Compound & Space group & System & Theory & Remark & Result \\
\hline
Al5AsP4 & #119 & - & PBEsol+D3 & doubtful: it includes the strain energy of another functional's geometry & energy of formation -0.53 eV/atom \\
Ag3Na3Sb2 & #166 & - & MACE-MPA-0 (machine-learned potential) & - & lowest optical phonon at the zone centre (negative if imaginary) 44.42 cm⁻¹ \\
AlHfInZr & #99 & - & PBEsol & - & volume 19.8 Å³/atom \\
NbSc2Zn & #123 & -2.4% isotropic strain within the (100) plane & r2SCAN & without LO-TO splitting & top optical phonon 240 cm-1 \\
Ga3GdO6 & #146 & - & AM05+U+SOC & - & net moment 0.70 μB/atom \\
AlIn4Sb5 & #160 & - & HSE06 & - & energy of formation -0.23 eV/atom \\
Al2BrIS2 & #8 & [010]–[100] shear strain: +2.4% & rev-vdW-DF2 & without LO-TO splitting & top optical phonon 474 cm-1 \\
Cd2Zr3O8 & C2/m & -2.4% uniaxial strain along [001], other dimensions held & PBEsol & - & lowest optical phonon at the zone centre (negative if imaginary) 86.28 cm⁻¹; mean electronic relative permittivity 4.562; long-wavelength refractive index (mean over directions) 2.136 \\
HfIr & #51 & - & HSE06 & - & density of states within about 0.2 eV of the Fermi level 0.383 states/eV per atom; mean Fermi velocity 6.323 10⁵ m/s \\
Au2CuPt3 & #164 & -1.5% strain applied along the [1-100] axis & r2SCAN & - & lowest optical phonon at the zone centre (negative if imaginary) 25.72 cm⁻¹ \\
ITeY & #59 & - & rVV10 & - & lowest optical phonon at the zone centre (negative if imaginary) 40.33 cm⁻¹ \\
CoNi7 & Fm-3m & on the lattice of CoIr7 & LDA & - & density of states within about 0.2 eV of the Fermi level 2.106 states/eV per atom; spin polarisation near the Fermi level -84.63 %; largest spin moment on one atom 1.887 μB \\